## amorphous In-Ga oxide (In:Ga = 2:1), In atom (bonded to 6 O; 3.25 Å from the defect) at an O vacancy holding one H (charge -1; as H on metal; the missing O was bonded to 2 In and 1 Ga; nearest metals Ga at 1.8 Å, In at 2.0 Å, In at 2.4 Å, In at 3.4 Å and In at 3.5 Å)
DFT-r2SCAN results
remark: such values missed their lab check, which had only other elements; a learned potential made the glass; it may ionize in a larger cell; metals trap two of the electrons, and in HSE06 such forms are almost never as stable as charge +1; includes a lasting rearrangement of the glass
¹¹⁵In quadrupolar coupling constant C_Q: 52 MHz
asymmetry parameter of the nuclear quadrupole interaction: 0.69